DFT results

HSE06-D3(BJ)//r²SCAN+rVV10 predicts that the etch step (*NH)2(*O)SiF + HF(g) + HF(g) → (*NH)2SiF2 + *OH + HF(g) (HF breaking the Si-O back bond, with a second HF as the proton's relay; NH in place of two of the site's O neighbours) on low-cristobalite SiO2(101) carrying 4.9 single silanol (≡Si–OH) sites per nm² (1.63 nm² surface cell) has a calculated gap between the highest occupied and lowest unoccupied levels of the thin slab before reaction, including surface states of 6.76 eV, a position of the slab's highest filled level prior to reaction, with the vacuum level set to zero of -8.11 eV, an E_LUMO − E_vac of the slab before reaction of -1.35 eV, a calculated thin-slab band gap including surface states after the reaction step and removal of any gaseous product of 6.61 eV, a vacuum-aligned highest occupied level of the product slab, free of gaseous products of -7.92 eV and a vacuum-referenced energy of the slab's lowest unoccupied state after reaction and desorption of any volatile product of -1.31 eV.